DFT results

crystal & space group & system & functional & remark & formation energy from the elements [eV atom⁻¹] \\
\hline
rhombohedral K4HfTi3S8 & R-3m, no. 166 & - & PET-MAD-S 1.6 (machine-learned potential) & - & -1.64 \\
Ti4PdPt3 & Fmm2 & - & DFT-PBEsol & - & -0.86 \\
trigonal Ti2NbRu6Al3 & P-3m1, no. 164 & - & r²SCAN+SOC & - & -0.81 \\
TiSiC2 & P-4m2 & - & AM05 & - & 0.00 \\
monoclinic SnGeS2Se2 & Cm, no. 8 & two-dimensional crystal, number of layers: 1 & SevenNet-0+D3(BJ) (machine-learned potential) & - & -0.32 \\
Zn2Ag3 & C2/m & - & DFT-HSE06 & doubtful: it includes the strain energy of another functional's geometry & -0.05 \\
Co4Pt6Ni2Cu3Au & P1 & - & MACE-MPA-0 (machine-learned potential) & - & -0.06 \\
orthorhombic Al5AsTeSe3 & Imm2, no. 44 & - & DFT-r2SCAN & - & -0.39 \\
monoclinic Bi2Sb2As3P & Cm, no. 8 & - & DFT-HSE06 & doubtful: it includes the strain energy of another functional's geometry & 0.02 \\
tetragonal Ga2SiSe & I-42d, no. 122 & - & DFT-PBEsol & - & -0.22 \\
monoclinic InAlTe3 & P2_1/c, no. 14 & - & DFT-r2SCAN & - & -0.47 \\
tetragonal WS3 & P4/nmm, no. 129 & - & revTPSS & doubtful: it includes the strain energy of another functional's geometry & 0.01 \\